Simulation summary

NaSbP2 (space group No. 227) was studied in DFT (LDA), where its average DOS within approximately ±0.2 eV of the Fermi level equals 0.893 states/eV per atom.

CoCu (space group P-6m2) (+1.6% biaxial strain in the (10-10) plane, other dimensions held) was studied in vdW-DF, where its average DOS within approximately ±0.2 eV of the Fermi level equals 0.987 states/eV per atom, its average Fermi velocity equals 3.284 10⁵ m/s, its spin polarisation in the vicinity of the Fermi level equals -66.65 % and its maximum site-projected spin moment equals 1.613 μ_B.

AgNiCuAl (space group No. 99) was studied in DFT-PBEsol, where its average DOS within approximately ±0.2 eV of the Fermi level equals 0.388 states/eV per atom.

Within PBE+D3(BJ), NaCl-type lutetium monosulfide (-3% biaxial strain in the (110) plane) (remark: doubtful: the k-mesh, or the interpolation on it, may be too coarse) is found to have an average DOS within approximately ±0.2 eV of the Fermi level of 0.372 states/eV per atom and an average Fermi velocity of 9.850 10⁵ m/s.

Within DFT-PBE, Co3NiSi4 (space group No. 146) (on the lattice of Co3PtSi4) is found to have an average DOS within approximately ±0.2 eV of the Fermi level of 0.433 states/eV per atom.

Within LAK, MoS2 (space group P-3m1) (on the lattice of MoSe2) is found to have an average DOS within approximately ±0.2 eV of the Fermi level of 0.401 states/eV per atom.

Within DFT (r2SCAN), K2PbSiO4 (space group No. 47) is found to have an average DOS within approximately ±0.2 eV of the Fermi level of 0.240 states/eV per atom.

Within PW91, SiTa (space group No. 119) (on the lattice of SiGa) is found to have an average DOS within approximately ±0.2 eV of the Fermi level of 0.612 states/eV per atom.

Heusler Co2MnGa (space group No. 225) was studied in PW91, where its average DOS within approximately ±0.2 eV of the Fermi level equals 0.582 states/eV per atom, its average Fermi velocity equals 1.936 10⁵ m/s, its spin polarisation in the vicinity of the Fermi level equals 69.81 % and its maximum site-projected spin moment equals 2.700 μ_B. Experimentally, Co2MnGa (Fm-3m) has an ordered moment of 3 μB (L21, for Mn).

ordered Ta0.2Nb0.8P (space group No. 12) was studied in DFT-PBE, where its average DOS within approximately ±0.2 eV of the Fermi level equals 0.637 states/eV per atom.

K2WAgCl6 (space group Fm-3m) was studied in DFT-PBEsol, where its average DOS within approximately ±0.2 eV of the Fermi level equals 1.266 states/eV per atom.

Within DFT (r2SCAN), PbSi (space group No. 216) is found to have an average DOS within approximately ±0.2 eV of the Fermi level of 0.079 states/eV per atom.